Al2GaBAs4 (space group Pmm2)
functional: PET-OMAD-S (machine-learned potential)
volume per atom: 20.3 Å³/atom